At the ωB97M-V//ωB97X-D3(BJ) level, the reaction TeO3(g) → TeO2(g) + O(g) (remark: not checked against measurements) shows an energy required to break the bond at T = 0 K of 1.70 eV.
At the r2SCAN+rVV10 level, one He atom on free-standing monolayer 1H-WS2 with two S vacancies, one in each face and as close as they can be (remark: r2SCAN+rVV10 missed its lab check on the few such cases measured; bonds of the sheet break open) shows a ΔE (free gas → permeation TS) of 4.72 eV and an activation barrier Ea for the physisorbed species to penetrate the sheet of 4.74 eV.
According to HSE06 on r2SCAN geometries, an O vacancy (charge +1; the missing O was bonded to 3 Ga; nearest metals Ga at 1.9 Å, Ga at 2.1 Å, Ga at 2.4 Å, Ga at 2.4 Å and Ga at 3.2 Å) in a-GaZnO (Ga:Zn = 5:1) (remark: not checked against measurements; a learned potential made the glass; this form is never the stable one in HSE06) has a standard deviation of the complete electron paramagnetic resonance line shape from hyperfine coupling to indium, gallium and hydrogen nuclei of 59.3 mT, an overall ESR hyperfine broadening from In, Ga and H nuclei (standard deviation σ, single dominant nucleus excluded) of 39.9 mT and a spin-density participation ratio normalised to a cell of about 170 atoms of 0.041.
According to HSE06 on r2SCAN geometries, a Zn atom (bonded to 4 O at 1.90 to 2.06 Å) in melt-quenched amorphous InGaZnO4 (quench rate 3 K/ps) (defect-free quenched configuration #5) (remark: such values missed their lab check; a learned potential made the glass) has a ⁶⁷Zn quadrupole coupling constant (C_Q) of -17.6 MHz.
At the DFT (r2SCAN) level, Si on Zr's site in a stack of orthorhombic Hf0.5Zr0.5O2 between W(001) electrodes with 6.0 more O per nm² (site with 7 O ligands inside the orthorhombic Hf0.5Zr0.5O2 layer, 3.5 Å away from the electrode's last atomic plane at interface 1, areal concentration 7.5×10¹³ per cm²) (remark: one site in one model; the defect moves or rebonds away from this site) shows a Bader electrons gained by the electrode from the defect of -0.05, a nearest-neighbour distance of the Si atom (Si–O) of 1.6 Å and a QTAIM atomic charge of Si of 3.30 e.
According to r2SCAN on r2SCAN+rVV10 geometries, a surface O atom (bonded to H and Si, and to Hf of the adsorbate; 0.1 Å above the adsorbate-free surface's top heavy atom) beside the adsorbed product of the step O-Hf(C5H5)(NMe2)2* + H → O-Hf(C5H5)(NMe2)* + HNMe2 (earlier: HfCp(NMe2)3 binds at O-H and loses NMe2 as HNMe2) on OH-terminated α-cristobalite SiO2(101) bearing 4.9 single Si–OH groups per square nanometer (adsorption density 0.61 nm⁻²) (remark: the product may have lower forms; less sure, as electrons probably drifted into a level that the hole pulls down) has a final-state partial charge on O from Bader analysis, including the charge of the core hole of -0.99 e.
According to CCSD(T)//ωB97X-D3(BJ), the gas-phase dissociative ionization e⁻ + Si3H8 → Si2H5 + SiH3⁺ + 2 e⁻ (remark: not checked against measurements) has a 0 K thermochemical threshold energy of 11.28 eV.
According to harmonic transition-state theory on RPBE//rev-vdW-DF2, the reaction AlBrCl2* → AlCl2* + Br* on Al-terminated Al3Ta(110) has a log10 of the forward rate coefficient in s⁻¹ at 200 °C of 9.0, a log10 of the forward rate coefficient in s⁻¹ at 300 °C of 9.7, a log10 of the forward rate coefficient in s⁻¹ at 400 °C of 10.2, a log10(k_rev/s⁻¹) at 300 °C, per site at unit coverages of 11.4 and a log10 of the reactive sticking coefficient at 300 °C of 0.0.
At the rev-vdW-DF2 level, the reaction Ru(dmbd)(CO)* → Ru(dmbd)* + CO* on Ru(0001) (dmbd: 2,3-dimethylbutadiene) (remark: this method missed its lab check) shows a forward activation barrier from the adsorbed reactant of 0.30 eV.
According to rev-vdW-DF2, butanal adsorbed on bare Mo(110) (non-dissociative adsorption, θ = 0.89 nm⁻²) (remark: the same calculation in r2SCAN+rVV10 missed its lab check) has an Ead (negative values indicate attraction to the surface) of -2.31 eV.
At the r2SCAN on HSE06 geometries level, a substitutional Sb dopant adjacent to a substitutional Zn dopant in c-Si (charge 0, spin 1/2, about Cs symmetry, nucleus: Si with 4 Si at 2.35 to 2.36 Å, 3.79 Å from the atom with the most spin, mean of 2 alike, the higher in isotropic coupling's size of 2 such) (remark: probably depends on the cell's size) shows a N↑ − N↓ in the atom's Voronoi cell of 0.018 electrons.
According to B2GP-PLYP-D3(BJ)//ωB97X-D3(BJ), the gas-phase ion-pair formation e⁻ + CH2NHMe → CH2=NH⁺ + CH3⁻ + e⁻ (parent molecule: methylaminomethyl radical) (remark: not checked against measurements) has a 0 K thermochemical threshold energy of 10.70 eV.
According to DFT (r2SCAN), interstitial B at the metastable form of the coincidence interface of IrAl(110) with O-terminated α-quartz SiO2(0001) (area per solute 1.27 nm², supercell with 10:6 surface cells, rotation angle 0°, in-plane strains in SiO2 of 1.4% and -0.6%) (remark: not checked against measurements; an idealized interface, with no sites tried inside the SiO2; the partner has distorted; the clean interface may be only metastable; the host has moments that may be an artifact) has a ground-state-site segregation energy from an interstitial site in bulk IrAl (negative if energetically favourable) of -5.73 eV.
At the PBEsol + Boltzmann transport with a constant relaxation time level, BaCu8P4 in No. 87 (r2SCAN lattice parameters and atomic positions) (remark: the same calculation in r2SCAN missed its lab check on Hall coefficients for a constant mean free path; so anisotropic that a polycrystal's value can lie far from the mean) shows a weak-field ordinary Hall coefficient at 295 K with the magnetic field along the a axis of 3.19 ×10⁻¹⁰ m³/C, a normal Hall coefficient at 295 K in a weak magnetic field parallel to c (negative for n-type conduction) of 7.44 ×10⁻¹⁰ m³/C and an ordinary RH at 295 K (low-field limit, directional average, negative if electron-like) of 4.61 ×10⁻¹⁰ m³/C.
According to r2SCAN on r2SCAN+rVV10 geometries, Na replacing a host Li atom at the 180° domain wall lying in the (11-20) plane of ferroelectric LiNbO3 (R3c) (wall of Y type, charge 0, defect at (0.25, 0.25, 0.25) in the non-polar parent phase's rhombohedral cell, coverage of one defect per 82 Å² of wall) (remark: not checked against measurements) has a defect binding energy at the domain wall, where positive values favor binding of 0.020 eV and a magnitude of the defect energy difference between the two domains of 0.000 eV.
According to r2SCAN+rVV10, the reaction [C4H7O2]* + Ru(tmm)(CO)3 → [C4H7O2]Ru(tmm)(CO)2* + CO (Ru(tmm)(CO)3 = tricarbonyl(trimethylenemethane)ruthenium) at a full inhibitor layer of butanoic acid (bound by nPrCOOH + NH2* → C4H7O2* + NH3; 4.3 per nm²) on amorphous Si3N4 with surface densities of 4.3 NH2 and 4.3 NH per nm² (cell footprint 1.16 nm²) (remark: not checked against measurements; its edge-sharing tetrahedra may be unusually reactive; one patch of a glass that a learned potential made; the slab has a lower form) has an energy of the transition state with respect to the separated reactants of 1.72 eV, a surface reaction barrier starting from the adsorbed state of 2.28 eV, a reaction energy from the separated reactants to the adsorbed products of 1.65 eV and a reaction energy between isolated reactants and isolated products of 1.48 eV.
According to r2SCAN ΔSCF on r2SCAN+rVV10 geometries, a surface O atom (bonded to H and Al, and to B of the adsorbate; donating 2 H bonds to O; 0.5 Å above the adsorbate-free surface's top heavy atom) beside intact adsorbed BCl3 on hydroxylated α-Al2O3(0001), with 15.3 bridging OH per nm² (coverage 0.73 per nm²) (remark: its lab check passed, but had no case like this; a bond of the surface opens) has a BE(O 1s) relative to E_vac of the surface prior to adsorption (single-line experimental calibration) of 537.00 eV, an O 1s relative binding energy (substrate line set to zero) of 2.76 eV, an O 1s initial-state shift vs. the substrate line of 2.29 eV and an O 1s final-state shift vs. the substrate line of 0.47 eV.
At the LAK on r2SCAN geometries level, an In atom (bonded to 6 O at 2.13 to 2.49 Å) in amorphous In-Ga-Zn oxide (In:Ga:Zn = 3:1:2) (defect-free, quenched sample 3) (remark: such values missed their lab check, which had only other elements; a learned potential made the glass) shows a nuclear quadrupole interaction constant C_Q(¹¹⁵In) of 200 MHz.
At the harmonic transition-state theory on rev-vdW-DF2 level, the reaction Al(N(CH3)2)Cl2* → Al(N(CH3)2)Cl* + Cl* on Al-terminated θ-CuAl2(001) (remark: this method missed its lab check on barriers) shows a log10 of the forward rate coefficient in s⁻¹ at 200 °C of 9.6, a log10 of the forward rate coefficient in s⁻¹ at 300 °C of 10.2, a log10 of the forward rate coefficient in s⁻¹ at 400 °C of 10.6, a log10(k_rev/s⁻¹) at 300 °C, per site at unit coverages of 9.8 and a log10 of the reactive sticking coefficient at 300 °C of 0.0.
At the HSE06 on r2SCAN+rVV10 geometries level, Pca2_1 Hf0.5Zr0.5O2:Sn with 6.25% Sn on the cation sublattice and 3.12% uncompensated O vacancies on the O sublattice (stress-free, one Hf15Zr15Sn2O62 SQS, homogeneous ferroelectric reversal along the tetragonal-mediated path) (remark: not checked against measurements; the tetragonal structure is distorted) shows an energy barrier to polarisation reversal, ΔEb of 59.9 meV per formula unit.
At the DFT (r2SCAN) level, wurtzite GaN co-doped with Zn (33.3% of cation sites) and Nb (16.7% of cation sites) (zero stress, single Ga24Zn16Nb8N48 SQS, monodomain state) (remark: the same calculation in r2SCAN+rVV10 missed its lab check) shows a 33 component of the piezoelectric strain tensor d of 7.4 pm/V, a 31 component of the piezoelectric strain tensor d of -2.8 pm/V, a 15 component of the piezoelectric strain tensor d of -2.0 pm/V and a d33,f with in-plane substrate clamping, along c of 5.16 pm/V.
At the r2SCAN-D4/SMD//B3LYP-D4 level, Si-Br scission by HF2⁻ (aq., SiH(SiH3)2-Br cluster for post-halogen-etch Si) (3 extra explicit H2O, [etchant] = 1 M, associative pathway) (remark: this method missed its lab check; in ωB97M-V/SMD it lies below a neighboring minimum, so is no barrier from that side) shows a first transition-state free energy with respect to infinitely separated reactants (silicon–fluorine bond formation and hydrogen transfer, 25 °C) of 19.5 kJ/mol.
According to ωB97M-V without VV10//ωB97X-D3(BJ), gaseous MoF2(NH2) (name: amidodifluoromolybdenum) (remark: not checked against measurements) has an orientationally averaged static electronic polarizability of 7.15 Å3.
According to B2GP-PLYP-D3(BJ)//ωB97X-D3(BJ), gaseous PtF3 (name: platinum trifluoride) (remark: not checked against measurements; a ground state's spin is unsure) has an adiabatic ionization energy of 11.55 eV.
At the r2SCAN+rVV10 level, a freestanding HfO2 membrane with (001) faces and 6 cation layers, derived from the monoclinic P21/c polymorph (2 NH3 adsorbed on each surface per 26 Å² cell) (remark: the same calculation in HSE06 missed its lab check; sensitive to the arrangement of H; the k-mesh can miss a band edge) shows an ionisation energy I from bulk Ev (mean of top and bottom faces) of 4.55 eV.
According to DFT (r2SCAN), Al replacing Sc at the Σ11(113)[1-10] symmetric tilt GB of L1_2-Al3Sc (1 antisite/1.11 nm²) (remark: not checked against measurements) has an antisite-induced change in the ideal work of separation, per antisite atom, in the Rice-Wang model (negative if cohesion is weakened), antisite atom at the lowest-energy site on either fracture surface of -0.22 eV, a change in W_sep per unit area, antisite at its most stable site on whichever fracture surface it prefers of -0.03 J/m2 and a free-surface segregation energy of an antisite atom from a substitutional site in bulk Al3Sc to its most stable site on either fracture surface (negative if bound) of -1.23 eV.
At the scalar-relativistic CCSD(T) level, an isolated pair of neutral Hf and Pt atoms (lowest electronic state found, relative to the separate atoms) (remark: not checked against measurements; lacks spin-orbit coupling, which matters here) shows a pair interaction energy at an interatomic distance of 1.8 Å of -0.645 eV and a pair interaction energy at an interatomic distance of 2 Å of -4.620 eV.
At the LAK on r2SCAN geometries level, a Ga atom (neighbours O at 1.81, 1.81 and 1.87 Å; nearest metal Ga at 3.14 Å; 1.75 Å from the defect) with the most spin in its sphere at an O vacancy (charge +1; the missing O was bonded to 3 Ga; nearest metals Ga at 1.7 Å, Ga at 2.1 Å, Ga at 2.4 Å, Ga at 3.4 Å and In at 3.6 Å) in amorphous In-Ga-Zn oxide (In:Ga:Zn = 1:4:1) (remark: not checked against measurements; a learned potential made the glass; the isotropic part lacks core polarization; this form is never the stable one in HSE06) shows an isotropic average Tr(A)/3 of the ⁶⁹Ga hyperfine tensor of 1028 MHz, a principal hyperfine parameter Aii(⁶⁹Ga), smallest by absolute value of 972 MHz, a ⁶⁹Ga hyperfine tensor eigenvalue of second-largest magnitude of 973 MHz and a largest-magnitude principal value of the ⁶⁹Ga hyperfine tensor of 1138 MHz.
According to RPBE, substitutional S at the Al site of the Σ5 (210)[001] symmetric tilt grain boundary in CsCl-type RuAl (solute concentration at the boundary of 1 atom/1.19 nm²) (remark: not checked against measurements) has a free-surface minus interface segregation energy per solute atom (Rice-Wang, negative = embrittling), with the most stable site on either fracture surface of -0.99 eV.
At the r2SCAN ΔSCF on HSE06 geometries level, an O atom (bonded to 2 Zr at 2.05 to 2.18 Å and 1 Hf at 2.06 Å; 2.5 Å from the defect's centre; 2.9 Å into the orthorhombic Hf0.5Zr0.5O2 from the interface) at an O vacancy (charge -2; 1.8 Å into the orthorhombic Hf0.5Zr0.5O2 from the interface) in a stack of orthorhombic Hf0.5Zr0.5O2(100) film on an amorphous SiO2 substrate (remark: atoms' shifts narrowly missed their lab check; one small model of the interface; the alloy is an ordered stand-in) shows a XPS binding-energy shift of O 1s from the same atom's defect-free value of -0.06 eV.
According to r2SCAN-D4//PBE0-D3(BJ), the gas-phase reaction AsH2(NHMe) → AsH + MeNH2 (remark: not checked against measurements; the products need a change of spin) has a ΔH‡ (298 K), one step of 175.5 kJ/mol.
According to r2SCAN on HSE06 geometries, N substituting for C adjacent to a C vacancy in 4H-SiC in No. 186 (4H polytype, charge 0, spin 1/2, on the hexagonal site of C and the quasi-cubic site of C, about Cs symmetry, nucleus: Si with 4 C at 1.88 to 1.91 Å, 3.11 Å from the atom with the most spin, mean of 2 alike) (remark: the isotropic part lacks core polarization) has a ²⁹Si isotropic hf coupling (Axx + Ayy + Azz)/3 of -10.7 MHz and a ²⁹Si anisotropic HFCC A_aniso (A∥ = A_iso + 2A_aniso) of -0.93 MHz.